{"formula": "H-terminated Si(001)-(2×1) except at the reaction site", "case": "reaction Sb(CH3)3(g) → Sb(CH3)2* + CH3* (dissociative adsorption) at neighbouring atoms of two dimers in one row (bare Si and bare Si), 2.36 nm² slab cell", "xc": "HSE06-D3(BJ)//r²SCAN+rVV10", "remark": "r2SCAN+rVV10 missed its lab check on barriers", "activation energy from the adsorbed state [eV]": 1.51, "energy of the transition state above the separated reactants [eV]": -0.24, "backward reaction barrier [eV]": 3.04}
{"formula": "α-cristobalite SiO2(101) surface with 4.9 single silanols/nm²", "case": "etch step (*NH)SiF2(CH3) + HCl(g) → *NH2 + SiClF2(CH3)(g) (HCl breaking the last Si-N back bond), periodic slab with a lateral area of 1.63 nm²", "xc": "rev-vdW-DF2//r²SCAN+rVV10", "remark": "r2SCAN+rVV10 missed its lab check on barriers; a higher saddle may lie on the way; the saddle covers only a later part of the step", "activation energy from the adsorbed state [eV]": 0.38, "ΔE_TS vs. isolated reactants [eV]": 0.08, "max(E_later − E_earlier) over all pairs of states on the reaction pathway, desorption included [eV]": 0.44}
{"formula": "otherwise clean adatom-terminated Ge(111)(2×2)", "case": "reaction F* + H* → HF(g) (recombinative desorption) at an adatom and the nearest rest atom (Ge-F and Ge-H), 1.66 nm² slab cell", "xc": "rev-vdW-DF2//r²SCAN+rVV10", "remark": "r2SCAN+rVV10 missed its lab check on barriers", "activation barrier [eV]": 1.11, "reverse barrier from the adsorbed products [eV]": 0.50}
{"formula": "β-Si3N4(0001) terminated with 6.0 NH2 and 6.0 NH groups per nm²", "case": "reaction N-SiH2(NEt2)* + N2H4 → N-SiH2(NHNH2)* + HNEt2 (co-reactant's ligand exchange; following N-H* + SiH2(NEt2)2 → N-SiH2(NEt2)* + HNEt2; the grafted Si is bonded to one NH of the surface), periodic cell with a 1.50 nm² cross section", "xc": "rev-vdW-DF2//r²SCAN+rVV10", "remark": "r2SCAN+rVV10 missed its lab check on barriers", "activation energy from the adsorbed state [eV]": 1.33, "ΔE_TS (vs. separated reactants) [eV]": 0.93, "reverse barrier from the adsorbed products [eV]": 1.24, "overall barrier E_b (biggest climb from any state to a downstream state, up to and including desorption) [eV]": 1.33}
{"formula": "Ge monolayer on Si(001)-(2×1), bare except at the reaction site", "case": "reaction SiHCl2* → SiHCl* + Cl* (decomposition of an adsorbed fragment; the group's Cl moves to a surface Ge atom that is three or more bonds from its site, and its Si atom bonds to a surface Ge atom that is two bonds from its site) at the two atoms of one dimer (Ge-SiHCl2 and Ge-H), 2.36 nm² slab cell", "xc": "r²SCAN+rVV10", "remark": "this method missed its lab check on barriers; the reference surface relaxed to a lower form", "activation barrier [eV]": 0.79, "backward reaction barrier [eV]": 0.43}